Computed values

With DFT (r2SCAN), we obtain for an O vacancy in amorphous InGaZnO4 (cooled at 3 K/ps) (168-atom sample no. 7) (remark: a learned potential made the glass; not checked against measurements) a site-averaged energy over all O sites above the lowest-energy form found, q = +2, locally relaxed of 1.37 eV and a width (σ) of the energy distribution over all O sites, q = +2, each only locally relaxed of 0.70 eV.